Calculations on monoclinic Pt2GaBi (space group #11) with DFT (r2SCAN) yield a per-atom electron population of the occupied Pt(5d) states of 9.0, a mean energy of the filled platinum 5d states measured from the Fermi level of -3.56 eV, a per-atom electron population of the occupied Ga(4s) states of 1.2, a mean energy of the filled gallium 4s states measured from the Fermi level of -7.11 eV, a per-atom electron population of the occupied Ga(4p) states of 2.0 and a mean energy of the filled gallium 4p states measured from the Fermi level of -4.19 eV.